DFT results

Task: estimate the MS0 result for the (100) surface plane of LaPd4Sn2 [P42/mnm] (d_slab = 12.0 Å) (remark: doubtful: it includes the strain energy of another functional's geometry).
Answer: surface formation energy 1.42 J/m^2

Task: estimate the GGA-PBEsol result for the (100) surface plane of BGeNaO4 [I-4] (d_slab = 9.6 Å).
Answer: surface formation energy 1.42 J/m^2

Task: estimate the LDA result for the (010) surface plane of Ca3Ga2Ge2 [Immm] (d_slab = 6.7 Å) (remark: doubtful: it includes the strain energy of another functional's geometry).
Answer: surface formation energy 1.11 J/m^2

Task: estimate the EAM (force field) result for the (010) surface plane of Co4Ni [Immm] (d_slab = 7.0 Å).
Answer: surface formation energy 2.94 J/m^2

Task: estimate the PET-MAD-S 1.6 (machine-learned potential) result for the (010) surface plane of AlGaLaZn2 [Imm2] (d_slab = 10.5 Å).
Answer: surface formation energy 1.24 J/m^2

Task: estimate the LDA result for the (10-10) surface plane of AlNTi2 MAX phase (d_slab = 5.1 Å) (remark: doubtful: it includes the strain energy of another functional's geometry).
Answer: surface formation energy 2.77 J/m^2

Q: What does r2SCAN+rVV10 give for the (100) surface of KLiS [P4/nmm] (4.3 Å film) (remark: doubtful: it includes the strain energy of another functional's geometry)?
A: The surface formation energy is 0.46 J/m^2.

Task: estimate the PET-OMAD-S (machine-learned potential) result for the (100) surface of V2AuS4 [Imm2] (4.7 Å film).
Answer: surface formation energy 1.10 J/m^2

Q: What does GGA-PBEsol give for the (001) surface plane of Cu2Pt [I41/amd] (d_slab = 22.3 Å)?
A: The surface formation energy is 2.05 J/m^2.

Task: estimate the HSE12 result for the (10-10) surface plane of Al3PtSi2Y3 [P-62m] (d_slab = 11.8 Å) (remark: doubtful: it includes the strain energy of another functional's geometry).
Answer: surface formation energy 1.19 J/m^2

Q: What does MEAM (force field) give for the (001) surface plane of Cu4Ni5 [I4/mmm] (d_slab = 7.0 Å)?
A: The surface formation energy is 1.62 J/m^2.

Q: What does LDA (VWN) give for the (110) surface plane of Al4Ni5Sc [P4/mmm] (d_slab = 6.1 Å) (remark: doubtful: it includes the strain energy of another functional's geometry)?
A: The surface formation energy is 1.81 J/m^2.

Q: What does r²SCAN give for the (11-20) surface plane of Al2Ga3P4Sb [R3m] (d_slab = 7.9 Å)?
A: The surface formation energy is 0.75 J/m^2.

Task: estimate the HSE12s result for the (11-20) surface plane of GaSiSr [P-6m2] (d_slab = 22.9 Å) (remark: doubtful: it includes the strain energy of another functional's geometry).
Answer: surface formation energy 0.80 J/m^2

Task: estimate the SOGGA result for the (11-20) surface plane of CoCu3Ni [R3m] (d_slab = 6.2 Å) (remark: doubtful: it includes the strain energy of another functional's geometry).
Answer: surface formation energy 2.40 J/m^2

Q: What does r2SCAN+rVV10 give for the (001) surface plane of Mo8Ta3 [C2/m] (d_slab = 11.9 Å)?
A: The surface formation energy is 3.79 J/m^2.